Si, Zn substitutional (ZnSi), charge 0, spin 1, about C3v symmetry, nucleus: Si with 4 Si at 2.36 to 2.37 Å, 5.94 Å from the atom with the most spin, mean of 6 alike | DD-PBE0 on HSE06 geometries (remark: the ground state is unsure; sensitive to the k-mesh; the isotropic part lacks core polarization) | ²⁹Si isotropic hyperfine coupling constant: -4.93 MHz | ²⁹Si dipolar hyperfine coupling T (A∥ = a$_{iso}$ + 2T): -2.23 MHz